| Formula | Space group | Case | Theory | Remark | Result |
|---|---|---|---|---|---|
| (111) alpha-germanium surface | - | H-terminated 16.4 Å slab | r²SCAN | - | theoretical smallest direct gap 0.611 eV |
| LiPdAl<sub>2</sub> | No. 225 | Ag<sub>Li</sub> defect, 1 in every 8 substituted | GGA-PBEsol | doubtful | substitution energy 0.88 eV |
| tetrapalladium sulfide (Pd<sub>4</sub>S) | No. 114 | (001) surface, slab thickness = 8.3 Å | GGA-PBEsol | - | work function 4.82 eV |
| CsRbK<sub>2</sub>Se<sub>6</sub> | No. 8 | - | PBE+D3(BJ) | doubtful: it includes the strain energy of another functional's geometry | formation energy -0.83 eV/atom |
| (11-20) NiCu surface | No. 187 | slab thickness = 6.2 Å | GGA-PBEsol | - | density of states within about 0.2 eV of the Fermi level 1.061 states/eV per atom; spin polarisation near the Fermi level -50.58 %; largest spin moment on one atom 0.461 μB |
| C15 NbCo2 | Fd-3m | neutral Nb vacancy, 24-atom cell, Nb-rich | GGA-PBE | - | formation energy 2.26 eV |
| Ba<sub>2</sub>Pb<sub>2</sub>ZrNb<sub>3</sub>O<sub>12</sub> | No. 107 | - | GGA-PBE | doubtful: it includes the strain energy of another functional's geometry | formation energy -2.46 eV/atom |
| Nb<sub>2</sub>TaCN<sub>2</sub> | No. 38 | - | GGA-PBEsol | - | volume 10.8 Å³/atom |
| Zr3TiSe8 | Pmm2 | - | r2SCAN+D3(BJ) | - | formation energy -1.37 eV/atom |
| (11-20) PbCdSnTe<sub>3</sub> surface | No. 156 | slab thickness = 6.6 Å | AM05 | doubtful: the cell's symmetry or starting geometry may have kept it from a lower structure | ionization potential 4.61 eV |
| LiAlPI | R3m | Mg substituting for Li, 1 in 7 | PBE+D3 | - | density of states within about 0.4 eV of the Fermi level 0.174 states/eV per atom |
| ordered Mg<sub>0.2</sub>Zn<sub>0.8</sub>S | No. 82 | - | GGA-PBE | - | hole mass (harmonic mean over directions) 0.428 m_e |